Calculated properties

We ran r²SCAN on a S atom occupying a Se lattice site (next to 3 Li, 2 Mn and 1 Sc) in MnScLi2Se4 [P2/m] (sublattice concentration 1/16) and found that its electronic DOS in a window of about ±0.4 eV centered on the Fermi energy is 0.207 states/eV per atom, its spin polarisation near the Fermi level is 95.50 %, its total magnetic moment per cell is 16 μ_B and its largest local magnetic moment (spin contribution) is 4.004 μ_B.
When the (110) surface of ZrRuCoGa [F-43m] (8.6 Å film) is calculated with HSE (remark: doubtful: it includes the strain energy of another functional's geometry), the E_surf is 2.42 J/m2.
We ran r²SCAN+D3(BJ)-ATM on the (100) surface of Mg2ScSn3 [Cmmm] (9.0 Å film) and found that its electronic DOS in a window of about ±0.2 eV centered on the Fermi energy is 0.497 states/eV per atom.
When FeMgRb2H6 [P-3m1] is calculated with r²SCAN, the electron effective mass m* is 1.42 m_0.
We ran r²SCAN on a Sn atom occupying an In lattice site in InPt7 [Fm-3m] (sublattice concentration 1/4) and found that its electronic DOS in a window of about ±0.4 eV centered on the Fermi energy is 0.982 states/eV per atom.
We ran HSE on the (101) surface of Sc5Ag4Zn [P4/mmm] (6.6 Å film) (remark: doubtful) and found that its electronic DOS in a window of about ±0.2 eV centered on the Fermi energy is 0.441 states/eV per atom.
We ran PET-OMat-S (machine-learned potential) on a Li atom occupying an Al lattice site (site 2 of 2) in rhombohedral aluminum carbide (sublattice concentration 1/16) and found that its energy of substitution is 1.80 eV.
When Cd4SeSTe2 [Pm] is calculated with GGA-PBEsol, the Cd2SeTe–Cd2STe mixing energy (R3m endmembers as reference) is 0.276 meV/atom.
When a slab model of the (11-20) surface of SnTi2N (film thickness ~8 Å, plane indexed on the ordered lattice, Pb replacing the outermost Sn atoms) is calculated with HSE, the E_vac − EF is 3.49 eV.
We ran GGA-PBEsol on VNbHf4Ge4 [P4/m] and found that its polycrystalline longitudinal elastic wave velocity vl is 5.155 km/s, its transverse sound velocity vt of the polycrystalline aggregate is 3.027 km/s and its ΘD (elastic) is 386.5 K.
We ran GGA-PBEsol on a neutral H interstitial defect in MnCuCs2Cl6 [I4/mmm] (30-atom simulation cell) and found that its total magnetic moment per cell is 13 μ_B and its largest local magnetic moment (spin contribution) is 4.131 μ_B.
When a freestanding sheet of Pt3TeSe5 [R3] (2L) is calculated with HSE06+D3(BJ) (remark: doubtful), the electron affinity is 4.70 eV.
We ran r²SCAN on neutral Hf on the Ge site in HfGeO4 (hafnium germanate) [Cmmm] (24-atom simulation cell) and found that its mean outward relaxation of the nearest neighbours around the defect is 0.123 Å and its maximum host-atom displacement Δr_max is 0.150 Å.
We ran HSE on the (110) surface of Rh5Cu [C2/m] (10.2 Å film) (remark: doubtful: it includes the strain energy of another functional's geometry) and found that its E_surf is 2.45 J/m2.
When a neutral Li interstitial defect in Zn4S2SeTe [I-4] (32-atom simulation cell) is calculated with r²SCAN, the maximum host-atom displacement Δr_max is 0.167 Å.
We ran GGA-PBEsol on a Ga atom occupying a Zn lattice site in ZnCu7 [Fm-3m] (sublattice concentration 1/4) and found that its energy of substitution is -0.20 eV.